Calculated properties

DFT (r2SCAN) predicts that monoclinic PbSn$_5$Se$_6$ [C2/m] has a formation energy per atom of -0.45 eV/atom. MACE-MPA-0 (machine-learned potential) gives hexagonal LiBeP [P6$_3$/mmc] a formation energy per atom of -0.54 eV/atom. DFT (r2SCAN) gives hexagonal CaBi$_2$HfO$_6$ [P$\bar{6}$m2] a formation energy per atom of -2.21 eV/atom. DFT (LDA) gives orthorhombic PbMgS$_2$ [Pmmn] a formation energy per atom of -1.11 eV/atom.